Calculated properties

Within r2SCAN ΔSCF on r2SCAN+rVV10 geometries, a surface Zr atom (bonded to 6 O, and to N of the adsorbate; 1.5 Å below the adsorbate-free surface's top heavy atom) beside intact adsorbed NEt3 on (-111)-oriented monoclinic ZrO2 after surface hydroxylation (4.5 × 10¹⁴ OH/cm² in bridging sites) (adsorbate coverage of 0.75 per nm²) (remark: its lab check passed, but had no case like this; less sure for a transition metal in a compound) is found to have a zirconium 3d5/2 core-electron binding energy shift (ΔCEBE) from the same level in the substrate of -0.16 eV, an initial-state contribution to the Zr 3d5/2 core-level shift relative to the substrate peak of -0.19 eV and a final-state relaxation term in BE(Zr 3d5/2) − BE(substrate Zr 3d5/2) of 0.03 eV.

Within PBEsol ΔSCF on r2SCAN+rVV10 geometries, a Zr atom (in Cl2Zr; bonded to 2 Cl, and to 3 O of the surface) of the adsorbed product of the step O-H* + O-ZrCl3* → (O)2ZrCl2* + HCl (earlier: ZrCl4 binds at O-H and loses Cl as HCl) on hydroxyl-covered (0001) face of alpha-Al2O3 bearing 15.3 bridged OH groups per square nanometre (adsorbate coverage of 0.73 per nm²) (remark: not checked against measurements; the product may have lower forms; less sure for a transition metal in a compound) is found to have a Zr 3d5/2 XPS peak shift in binding energy, referenced to Zr with 4 bonded Cl neighbours in ZrCl4 vapour of -3.41 eV.